1. BSb in F-43m, (110) surface, 3.7 Å film: r2SCAN+D3(BJ) E_surf 1.17 J/m2